| Compound | Symmetry | Method | Remark | Volume per atom [Å^3/atom] |
|---|---|---|---|---|
| TlO3Cl | R3m | r2SCAN | - | 16.9 |
| Au2HgSiSSe3 | Cm | r2SCAN | - | 25.3 |
| BaYNO | Pca21 | PBEsol | - | 20.4 |
| ordered Mg0.25Zn0.75O | P21/m | r²SCAN+D3(BJ) | - | 9.5 |
| CuAg3 | P63/mmc | SevenNet-0 (machine-learned potential) | - | 16.5 |
| Ag3Au3Cu | Imm2 | EAM (force field) | - | 16.2 |
| SrNiSn2 | P21/m | HSE06 | - | 24.3 |
| W2MoS4Te2 | Cm | rev-vdW-DF2 | - | 20.4 |
| MnNiSn | P63/mmc | r2SCAN | - | 15.3 |
| Ti3Ni4Ge4 | Immm | PBEsol | - | 13.5 |
| FeCoNi3 | I4mm | r²SCAN+rVV10 | - | 10.7 |
| BaGa2Se4 | Cccm | r2SCAN | - | 29.4 |
| Y4Ni4Ga | C2/m | PBEsol | - | 18.6 |
| Co3Tl2O8 | C2/m | HSE06 | - | 10.8 |
| LiMgCl2Br | P21/m | PBEsol | - | 22.0 |
| RuNi5 | Pmmn | r²SCAN+rVV10 | - | 11.1 |
| ordered TiCrAl0.5Ga5.5 | Fmm2 | PBEsol | - | 14.8 |
| In2Al2NP3 | Amm2 | PET-MAD-S 1.6 (machine-learned potential) | - | 20.1 |
| HfTiSi | P4/nmm | r²SCAN+SOC | - | 17.1 |
| Mn4Cr3Ru | Pmmm | r2SCAN | doubtful | 13.9 |
| HfTiPt3Ni3 | Fmmm | r2SCAN | - | 13.9 |
| ordered In0.75Ga0.25VO4 | C2 | PET-MAD-S 1.6+D3(BJ) (machine-learned potential) | - | 10.6 |
| Sn2SSe3 | Cm | r²SCAN+D3(BJ) | - | 25.5 |
| RhPtGe2 | Pmn21 | PET-OMat-S (machine-learned potential) | - | 16.2 |